Ca2GdLi4Pb4Y in C2/m, no. 12 by PET-OMat-S (machine-learned potential) -> aggregate shear-wave velocity VS 2.047 km/s, θD^el 228.4 K
As2CaO8V in C2/m, no. 12, (100) face, film thickness 4.0 Å by DFT-PBEsol -> electron affinity χ 6.0 eV
ZnPbTi4N2 in P-6m2 by r²SCAN+rVV10 -> unit cell dimension a 3.086 Å, cell length c 13.47 Å
Fe5CoPdPt3 in Pmm2 by EAM (force field) -> Hill-averaged shear modulus GH 49.05 GPa, modulus of elasticity (Hill average) 135.2 GPa, Γ-point frequency of the computational cell's topmost phonon branch 261.7 1/cm, E_mix (ref. Fe5CoPt4 and Fe5CoPd4, both Pmmm) 5.085 meV/atom, isotropic Poisson ratio (VRH) 0.378, longitudinal sound velocity vl (polycrystalline) 4.284 km/s
Ba2Br2HgO2 in C2/m, no. 12, (010) face, film thickness 6.4 Å by hybrid DFT (HSE06) -> avg. NN distance rNN 2.481 Å, vertical distance between the film's topmost and bottommost nuclei 4.905 Å, separation of the closest pair of atoms 1.949 Å
Ga3InN2Sb2 in Cm, no. 8, (010) face, film thickness 5.7 Å by hybrid DFT (HSE06) (remark: doubtful: it includes the strain energy of another functional's geometry) -> specific surface energy 0.4 J/m^2
Ag2Br2Cl3Cs3 in I4/mmm, no. 139, (100) face, film thickness 5.1 Å by DFT-PBEsol -> electron affinity χ 2.6 eV
CMg12Se11 in P1, no. 1, dopants close together by DFT-PBEsol -> net spin magnetisation per cell 4 μ_B, maximum site-projected spin moment 1.201 μ_B